First-principles data

Silicon substituting for hafnium adjacent to lanthanum substituting for hafnium in ferroelectric orthorhombic hafnium oxide (charge 0, spin 1/2, about C1 symmetry, nucleus: Hf with 7 O at 2.05 to 2.31 Å, 2.16 Å from the atom with the most spin) was studied in DD-PBE0 on HSE06 geometries (remark: a lower, rearranged state exists; the electron may be partly the host's own), where its Voronoi atomic spin population ρ equals 0.003 electrons.